Computed values

At the DFT-PBE level, Hf2 N4 Ti1 Zr1 [P2/m] ((001) biaxial strain, ε = +1%) shows a calculated band gap of 0.00 eV.

At the HSE06@PBE level, calcium nitride chloride (Ca$_2$NCl) [P-3m1] shows a calculated band gap of 3.46 eV.

At the LAK level, double perovskite Ba$_2$CaTeO$_6$ (at a pressure of 3 GPa) shows a calculated band gap of 4.68 eV.

According to DFT (r2SCAN), InAlPAs [R3m] has a calculated band gap of 1.27 eV.

According to GFN1-xTB (tight binding), C1 Si5 [I-4m2] (uniaxial strain ε = +2% along [001]) has a calculated band gap of 0.00 eV.

According to WC, Ge5 N8 Si1 [Pm] (uniaxial strain ε = +0.75% along [001]) has a calculated band gap of 2.44 eV.

At the PBEsol+D3(BJ) level, BiSbSeTe2 [C2/m] (+1.6% biaxial strain in the (100) plane, other dimensions held) (remark: doubtful: the gap is so narrow that the bands may be crossed or inverted) shows a calculated band gap of 0.05 eV.

At the DFT (LDA) level, Ga1 In1 O2 [P4mm] shows a calculated band gap of 0.00 eV.

At the GW (G₀W₀@PBE) level, TlAlSe2 [I4/mcm] shows a calculated band gap of 0.96 eV.

At the HSE06@PBE level, O4 Sn3 Zn1 [Pmm2] ((001) in-plane biaxial strain of -2.25%, no out-of-plane cell relaxation) shows a calculated band gap of 0.57 eV.

According to DFT-PBE, Ca2 N3 V1 [C2/c] ((001) biaxial strain, ε = +2.25%) has a calculated band gap of 1.74 eV.

According to PBE0@PBE, Hf1 O5 W1 [Pmn2$_1$] ((010) biaxial strain, ε = -0.5%) has a calculated band gap of 3.01 eV.